DFT results

compound & system & method & remark & infrared intensity per cell for polarization perpendicular to the surface [km/mol] \\
\hline
(101) facet of SiO$_2$ (α-cristobalite) terminated by NH$_2$ at an areal density of 4.9 nm⁻² & band of the antisymmetric N-H stretch of weakly hydrogen-bonded NH2 bonded to Si (2 modes per cell) at the reacting site after the step N-H* + HfCl4 → N-HfCl3* + HCl, A$_{cell}$ = 1.6 nm² & r2SCAN+rVV10 & not checked against measurements; one of several forms of this termination; the product may have lower forms & 9.0 \\